r²SCAN predicts that H impurity at the Sigma 11 (113) symmetric tilt boundary about [1-10] in fcc Al (one solute per 0.93 nm² of boundary area) (remark: not checked against measurements) has a solute energy at the most stable free-surface site on either side of the fracture, relative to interstitial solution in bulk Al (negative = segregates) of -0.80 eV.